K1 Li1 O6 Ta2 (R3, No. 146), V_O (q = 0) center (4-fold site), cell size N_atoms = 30; r2SCAN (remark: doubtful: the moment doesn't fit the electron count, so bands are partly filled on this k-mesh); cell spin magnetic moment 1.049 μ_B; max. atomic spin moment ms 0.058 μ_B
2H-MoSe₂, Sb_Mo center, sublattice concentration 1/8; PBEsol (remark: doubtful: the moment doesn't fit the electron count, so bands are partly filled on this k-mesh); cell spin magnetic moment 0.817 μ_B; max. atomic spin moment ms 0.262 μ_B